{"formula": "beta-gallium(III) oxide", "case": "Pb-for-Ga substitution, charge 0, spin 1/2, on the Ga site with 6 O at a mean 2.00 Å, about Cs symmetry, nucleus: Ga with 6 O at 1.92 to 2.10 Å, 5.49 Å from the atom with the most spin, mean of 2 alike", "xc": "PBEsol on HSE06 geometries", "remark": "this charge is never the stable one", "nuclear quadrupole coupling constant (NQCC) of gallium-69 [MHz]": 12.4, "Voronoi spin population of the atom [electrons]": 0.001}
{"formula": "wurtzite GaN", "sg": "P63mc", "case": "Pt on Ga's site, charge -1, spin 1, about C3v symmetry, nucleus: Ga with 4 N at 1.90 to 1.96 Å, 3.42 Å from the atom with the most spin, mean of 3 alike", "xc": "DD-PBE0 on HSE06 geometries", "nuclear quadrupole coupling constant (NQCC) of gallium-69 [MHz]": -12.4, "Voronoi spin population of the atom [electrons]": 0.002}